Computed values

Task: estimate the vdW-DF2 result for rhombohedral As$_{2}$GeTe$_{4}$ (space group R$\bar{3}$m) (R-3m order with 20% unlike pairs).
Answer: density of states within about 0.4 eV of the Fermi level 0.190 states/eV per atom

Task: estimate the MS-B86bl result for trigonal Ba$_{3}$HfNb$_{2}$O$_{9}$ (space group P$\bar{3}$m1).
Answer: density of states within about 0.4 eV of the Fermi level 0.242 states/eV per atom

Q: What does MS-PBEl give for FePdPtAu5 (space group Pmm2) (remark: not the ground state)?
A: The density of states within about 0.2 eV of the Fermi level is 0.488 states/eV per atom, the spin polarisation near the Fermi level is -31.64 % and the largest spin moment on one atom is 3.308 μB.

Q: What does OFR2 give for orthorhombic ordered ZrS$_{1.5}$Se$_{0.5}$ (space group Fmm2) (at 8 GPa)?
A: The density of states within about 0.2 eV of the Fermi level is 0.436 states/eV per atom.

Task: estimate the GGA-PBEsol result for BaGe2 (space group P6/mmm).
Answer: elastic constant C33 69.49 GPa, elastic constant C44 34.36 GPa and Poisson's ratio (Hill average) 0.348

Q: What does GGA-PBEsol give for CdHg3S4 (space group P-43m) (-3% biaxial strain in the (110) plane)?
A: The energy relative to the unstrained cell is 12.08 meV/atom and the mean in-plane stress, positive in tension is -2.461 GPa.

Task: estimate the PBEsol+D3(BJ) result for Cs2AgSnBr5Cl (space group I4mm) (remark: doubtful: it includes the strain energy of another functional's geometry).
Answer: formation energy -1.40 eV/atom

Task: estimate the BLYP result for spinel In$_{2}$NiO$_{4}$ (spins ferromagnetic).
Answer: computed band gap 0.00 eV

Task: estimate the HSE result for triclinic C$_{4}$F$_{2}$O$_{2}$Tl (space group P$\bar{1}$) (-1.5% uniaxial strain along [010]) (remark: doubtful: it relaxed to a cell whose proportions differ from the given one's by over 8%).
Answer: computed smallest direct gap 4.554 eV, energy relative to the unstrained cell 0.216 meV/atom and uniaxial stress, positive in tension -0.179 GPa

Task: estimate the HSE03 result for Sn2As2Se5 (space group P-3m1) (+4.5% shear strain between [1-100] and [0001]).
Answer: computed smallest direct gap 0.527 eV

Task: estimate the rev-vdW-DF2 result for CoRuNi4Zn2C2 (space group I4/mmm).
Answer: density of states within about 0.2 eV of the Fermi level 0.541 states/eV per atom

Task: estimate the GGA-PBEsol result for orthorhombic B$_{2}$Ni$_{3}$Pd (space group Fmm2) (-2% uniaxial strain along [100]).
Answer: density of states within about 0.2 eV of the Fermi level 0.599 states/eV per atom, energy relative to the unstrained cell 3.125 meV/atom and uniaxial stress, positive in tension -5.121 GPa